gaseous Mo(dmae)⁻, quintet, rearranged, anion of: (2-dimethylaminoethoxo)molybdenum
functional: B2GP-PLYP-D3(BJ)//ωB97X-D3(BJ)
remark: a ground state's spin is unsure
electronic energy of the S = 3 state relative to the S = 2 state: 0.12 eV

the gas-phase dissociative electron attachment e⁻ + GaOBr → GaBr + O⁻
functional: r²SCAN-D4//ωB97X-D3(BJ)
remark: not checked against measurements
thermochemical threshold at 0 K: 1.81 eV

Si dangling bond back-bonded to two Si and one O near the HfO2/Si(001) interface, 0.6 Å into the Si from interface 2, the lower (001) face of Si against HfO2, total charge 0, reaction: Si-H → bare Si + H in a nearby bond
functional: HSE06 + transition-state theory with a kT/h prefactor
remark: one path at one site in one model; this method missed its lab check
log10 of the forward rate constant (s⁻¹) from the ZPE-corrected barrier at 125 °C: -20.2
log10 of the forward rate constant (s⁻¹) from the ZPE-corrected barrier at 400 °C: -6.4
log10 of the ZPE-corrected reverse rate constant in s⁻¹ at 125 °C: 7.1
log10 of the ZPE-corrected reverse rate constant in s⁻¹ at 400 °C: 9.7

decomposition of chemisorbed or physisorbed CH3CN to surface-bound CH2CN and H on N/Ti-terminated TiN(100)
functional: r²SCAN+rVV10//rev-vdW-DF2
remark: the same calculation in rev-vdW-DF2 missed its lab check
activation barrier relative to the adsorbed reactant: 1.00 eV
ETS − E(gas-phase reactant): 0.25 eV

a shorted capacitor of tetragonal (P4mm) KNbO3 (001) between NbO2-ended SrNbO3(001) electrodes, 17 cation planes thick, ending in KO, cubic perovskite SrNbO3 strained to fit the film, abrupt single-domain model, polarity named as it started
functional: LDA on r²SCAN+rVV10 geometries
remark: not checked against measurements; the film lost most of its polarization as it relaxed; sensitive to the k-mesh; carriers spilled into the film in r2SCAN+rVV10, so barriers and fields reflect a pinned band edge, not the interface; rough, as the potential in the film isn't linear
out-of-plane electric field in the film (negative when opposite to the polarization): 0.0 MV/cm

amorphous phase of In-Ga-Zn-O with 1:3:6 cation stoichiometry, O atom (of those within 4 Å) whose 1s level changes most at an O vacancy (charge +2)
functional: LAK with a full core hole on r²SCAN geometries
remark: such values missed their lab check; a learned potential made the glass; some sites aren't minima in HSE06; some sites include a lasting rearrangement of the glass
mean shift of the O K-edge absorption onset for the 3 sites coordinated by 2 Ga and 1 Zn, relative to the same atom in the defect-free structure: -0.25 eV
shift of the onset of the O K-edge absorption (relative to the same atom without the defect, mean over the 3 sites where it's bonded to 1 In, 1 Ga and 1 Zn): -0.22 eV
shift of the onset of the O K-edge absorption (relative to the same atom without the defect, mean over the 4 sites where it's bonded to 1 In, 1 Ga and 2 Zn): -0.09 eV
shift of the intensity-weighted mean energy of the oxygen K-edge absorption from the same atom's defect-free value, averaged across 17 sites: -0.03 eV
O K-edge absorption centroid shift relative to the same atom without the defect, minimum over 17 sites: -0.49 eV
first-moment (centroid) shift ΔE of the O K-edge absorption versus the same atom in the defect-free host, highest of 17 sites: 0.31 eV

gas-phase abstraction Rh(cod)Cp + H → Rh(cyclo[CH2CH2CHCHCH2CHCHCH])Cp + H2, cod: 1,5-cyclooctadiene
functional: transition-state theory with Eckart tunneling on PW6B95-D3(BJ)//ωB97X-D3(BJ)
remark: not checked against measurements
log₁₀ of the second-order rate constant (cm³ molecule⁻¹ s⁻¹) in the infinite-pressure limit at 100 °C: -11.5
log₁₀ of the second-order rate constant (cm³ molecule⁻¹ s⁻¹) in the infinite-pressure limit at 200 °C: -11.3
log₁₀ of the second-order rate constant (cm³ molecule⁻¹ s⁻¹) in the infinite-pressure limit at 300 °C: -11.2
log₁₀ of the second-order rate constant (cm³ molecule⁻¹ s⁻¹) in the infinite-pressure limit at 400 °C: -11.0

amorphous Ta2O5 with 4.7 OH per nm², reaction [C6H5N]H* + Ru(EtCp)2 → [C6H5N]Ru(EtCp)* + EtCpH (Ru(EtCp)2 = bis(ethylcyclopentadienyl)ruthenium) at a full inhibitor layer of aniline (bound by aniline + OH* → C6H6N* + H2O; 3.9 per nm²), 1.27 nm² cell
functional: optB88-vdW//r²SCAN+rVV10
remark: not checked against measurements; a spectator ligand has slipped on or left its metal; one patch of a glass that a learned potential made; the slab has a lower form
ΔE, separated reactants → adsorbed products: 2.14 eV